When monoclinic (P21/c) ZrO2 with Ti on 12.5% of the cation sites (clamped to the polar phase's (111) plane at 0% biaxial strain, in its own lowest orientation, one quasi-random Zr28Ti4O64 cell) is calculated with r2SCAN+rVV10 (remark: the monoclinic phase is strongly distorted), the mean Born effective charge on Ti atoms is 5.40 e, the mean Born effective charge on Zr atoms is 5.41 e and the mean Born effective charge on O atoms is -2.70 e.

We ran r2SCAN+rVV10 on the etch step (*C)3SiF + HF(g) → (*C)2SiF2 + *CH (HF breaking the Si-C back bond) on SiC (4H polytype, (0001) surface, each top Si singly F-terminated) (periodic slab with a lateral area of 0.98 nm²) (remark: this method missed its lab check on barriers; on the hexagonally stacked one of this polytype's two terraces) and found that its activation barrier relative to the adsorbed reactants is 2.53 eV, its transition-state energy relative to the separated reactants is 2.43 eV and its energy barrier for the reverse reaction is 1.35 eV.

When Sc(acac)2 adsorbed on Al/Sc-terminated Al3Sc(111) (acac: acetylacetonate) is calculated with rev-vdW-DF2 (remark: this method missed its lab check), the E_form using solid Sc and CH4, H2O and H2 gases as references is 4.28 eV.

When a Co_i center in monoclinic HfO2 (spin magnetic moments of 2 and 1 μB in charge states +1 and 0, respectively, metastable in charge state 0) is calculated with HISS (remark: such barriers missed their lab check, and real ones can be far lower), the classical electron capture barrier at charge +1 from the configuration coordinate diagram is 0.00 eV and the Marcus-theory energy barrier to electron capture, initial charge +1 is 0.00 eV.

We ran HSE06 hybrid DFT on Hf0.5Zr0.5O2 in the monoclinic P21/c phase with cation-site fractions of 3.12% Al and 3.12% Ga and a compensating O-site vacancy fraction of 1.56% (fully relaxed, single Hf15Zr15AlGaO63 SQS) (remark: not checked against measurements) and found that its smallest of the three pseudocubic lattice parameters is 5.133 Å, its intermediate pseudo-cubic cell parameter is 5.151 Å and its long-axis lattice parameter of the pseudocubic cell is 5.314 Å.

When polar orthorhombic (Pca21) HfO2 with Mo on 6.25% of the cation sites and compensating vacancies on 3.12% of the cation sites (stress-free, one quasi-random Hf29Mo2O64 cell, uniform polarization reversal with the polar and spacer layers swapping roles) is calculated with r2SCAN meta-GGA (remark: the same calculation in r2SCAN+rVV10 missed its lab check; another path to the same state is lower; real films switch at far lower fields), the ideal coercive field from the steepest point of the switching energy profile, forward is 17.6 MV/cm and the E_c (intrinsic, max. path slope, backward) is 13.6 MV/cm.

We ran r2SCAN + spin-orbit coupling on Y2CoGa8 (#123) (at the r2SCAN equilibrium geometry) and found that its ballistic-limit conductance per cross-sectional area, current crossing the (001) plane is 0.313 ×10¹⁵ S/m², its ballistic-limit conductance per cross-sectional area, current crossing the (100) plane is 0.580 ×10¹⁵ S/m², its ballistic-limit conductance per cross-sectional area, current crossing the (110) plane is 0.611 ×10¹⁵ S/m², its ballistic-limit conductance per cross-sectional area, current crossing the (101) plane is 0.561 ×10¹⁵ S/m² and its ballistic-limit conductance per cross-sectional area, current crossing the (111) plane is 0.595 ×10¹⁵ S/m².

When TiSi2 (#63) (Ti-rich by 0.2 at.%) is calculated with r2SCAN + transition-state theory with r2SCAN vibrations (remark: this method missed its lab check on diffusion in compounds; leaves out a mechanism that could be faster; a lower path may exist), the activation energy for net-transport (non-tracer) diffusion of whole formula units along the a axis at 300 °C is 5.04 eV, the common logarithm of the a-axis net-transport diffusivity (not the tracer value) of whole formula units in cm²/s at 100 °C is -64.8, the common logarithm of the a-axis net-transport diffusivity (not the tracer value) of whole formula units in cm²/s at 300 °C is -41.1, the common logarithm of the a-axis net-transport diffusivity (not the tracer value) of whole formula units in cm²/s at 400 °C is -34.6, the pre-exponential factor of the net-transport (non-tracer) diffusion coefficient of whole formula units along the a axis is 1000 cm²/s and the activation volume for net-transport (non-tracer) diffusion of whole formula units along the a axis is 1.99 atomic volumes.

We ran r2SCAN+rVV10 on a surface Al atom (bonded to 6 Ru and 4 Al, and to Hf of the adsorbate; 0.1 Å above the adsorbate-free surface's top heavy atom) beside intact adsorbed HfCp(NMe2)3 on bare RuAl(110) surface (adsorbed at an areal density of 1.00/nm²) (remark: partly dissociated, with a bond stretched by over 18%; at best metastable, as a reacted form is lower) and found that its shortest Al–Ru bond is 2.58 Å, its longest Al–Ru bond is 2.65 Å, its shortest Al-Al bond distance is 2.93 Å, its Al-Al bond length (max) is 3.01 Å and its d(Al–Hf_ads) is 2.94 Å.

We ran PBE0-D3(BJ)//ωB97X-D3(BJ) on the reaction CuClBr(g) → CuBr(g) + Cl(g) (remark: not checked against measurements; the double hybrid and the other functionals disagree) and found that its BDE(0 K) is 2.75 eV.

When MoO2F2* + AlH2* → AlH2F* + MoO2F* on Mo(110) is calculated with rev-vdW-DF2 (remark: a lower path, on which other bonds change too, may exist), the length of the breaking Mo-F bond in the transition state is 2.07 Å, the fluorine-aluminum distance in the activated complex (bond being formed) is 2.79 Å, the modulus of the imaginary harmonic frequency of the transition structure on a rigid slab is 85 cm-1, the Bader charge on the adsorbate in the transition state (net) is -1.95 e and the ZPE correction to E_a,fwd is -0.01 eV.

When the reaction Ni(CH2CHCH2)Cp(g) + 3 SiH2I2(g) → NiSi2(s) + CpH(g) + CH3CHCH2(g) + SiI2(g) + 4 HI(g) is calculated with ωB97M-V with measured sublimation enthalpies and rev-vdW-DF2's formation energy of the solid (remark: this method missed its lab check), the enthalpy change of the reaction at 298 K is 1.04 eV.

When a bilayer of H-MoSTe (Te-Mo-S from the bottom) on WSe2 midway between AbA BaB and AbA CbC stacking (anion positions in capital letters, lowest plane first, strained to remove the lattice mismatch) is calculated with RPA@PBEsol on r2SCAN+rVV10 geometries (remark: not checked against measurements; sensitive to the layer spacing, which this method didn't relax), the relative energy with respect to AbA BaB stacking is 27.89 meV per unit cell.

When the reaction Cu(CH3N(CH3)CH2C(CH3)O)(dmap)* → Cu(dmap)* + CH3N(CH3)CH2C(CH3)O* on Al-terminated θ-CuAl2(001) (dmap: 1-dimethylamino-2-propoxide) is calculated with RPBE//rev-vdW-DF2 (remark: a bond is so stretched that an adsorbate may be little more than its pieces; an earlier saddle may be higher), the activation energy (E_a) relative to the adsorbed reactant state is 0.62 eV.

When the reaction Si3H8(g) + H* → Si2H5* + SiH4(g) (exchange with a surface group; the molecule's Si atom gives one of its own H atoms to the leaving group, and takes the surface's) at a surface Ge atom on hydrogen-terminated Ge(110) surface (1.36 nm² slab cell) is calculated with ωB97M-V//r2SCAN+rVV10 (remark: not checked against measurements), the activation barrier relative to the adsorbed state is 1.70 eV, the transition-state energy relative to the separated reactants is 1.27 eV, the reverse activation energy from the adsorbed products is 2.03 eV and the overall energy barrier including desorption (largest rise from any state to a later one) is 1.70 eV.

When one triplet O2 molecule in glassy Si4O5N2 (at one cell's bottleneck, in a ring of 7 Si, 2 N and 5 O atoms, centred 2.02 Å from the nearest atom of the undisturbed glass, closest contact O to N 2.32 Å) is calculated with r2SCAN on r2SCAN+rVV10 geometries (remark: not checked against measurements; a learned potential made the glass; the search can miss sites where the gas takes an electron or reacts), the E_a for permeation (highest transition state on the easiest route through the glass vs. the free gas) is 2.32 eV and the diffusion barrier (highest point on the lowest-barrier path through the glass, relative to the lowest-energy site) is 2.30 eV.